First-principles data

1. second transition state in the aqueous cleavage of the Zr-O bond of Zr(OSiH3)2(OH)-OSiH3 (a cluster model of a silicate of Zr) by H2O2 (keeping its O-O bond), 3 further explicit waters, etchant at 1 mol/L, a path on which the metal first binds the new group; at this point: 2 H transfers: ωB97M-V/SMD//B3LYP-D4 Zr-O Wiberg bond order (bond to the leaving group) 0.73, intrinsic atomic orbital charge on the central Zr 1.74 e, intrinsic atomic orbital charge on the leaving O -0.94 e
2. ZrF$_3$-OSi(OH)$_3$(aq), before the bond indicated by the dash is attacked: ωB97M-V/SMD//B3LYP-D4 Zr-O Wiberg bond order (bond to the leaving group) 0.90, intrinsic atomic orbital charge on the central Zr 2.07 e, intrinsic atomic orbital charge on the leaving O -0.92 e, HOMO energy -11.410 eV, LUMO energy (may be a diffuse state) 0.428 eV
3. second transition state of F⁻ attack on the ZrO$_2$ model cluster Zr(OH)$_3$-OZr(OH)$_3$ in aqueous solution (Zr–O cleavage pathway), 2 further explicit waters, etchant at 1 mol/L, a path on which the metal first binds the new group; at this point: H transfer: ωB97M-V/SMD//B3LYP-D4 Zr-O Wiberg bond order (bond to the leaving group) 0.74, intrinsic atomic orbital charge on the central Zr 1.80 e, intrinsic atomic orbital charge on the leaving O -0.89 e
4. the second transition state in the aqueous cleavage of the Zr-O bond of Zr(OH)3-OSi(OH)3 (a cluster model of a silicate of Zr) by HCl, 3 further explicit waters, etchant at 1 mol/L, its parts already together, a path on which the metal first binds the new group; at this point: 2 H transfers: ωB97M-V/SMD//B3LYP-D4 Zr-O Wiberg bond order (bond to the leaving group) 0.36, intrinsic atomic orbital charge on the central Zr 1.65 e, intrinsic atomic orbital charge on the leaving O -0.93 e